transition-state theory on optB88-vdW//r2SCAN+rVV10 (no better than guessing on published processes) run on uncovered W(110) compared with a SiOCH surrogate, methylated amorphous SiO2 carrying 2.8 Si-bound CH3 and 1.4 OH per nm², initial uptake of bis(ethylcyclopentadienyl)ruthenium after the inhibitor butanal (100 Pa; a full layer wherever it stays), p_precursor = 10 Pa (remark: r2SCAN+rVV10 missed its lab check on sticking probabilities; first steps on ideal surfaces, not a film's selectivity; one patch of a glass that a learned potential made; the slab may have a lower form; this approach missed its lab check on selectivity; uptake on SiOCH may be too high; uptake on W(110) may be too high) finished: log10(R_W(110)/R_SiOCH) for uptake at 250 °C = -3.1, log10(R_W(110)/R_SiOCH) for uptake at 350 °C = -3.5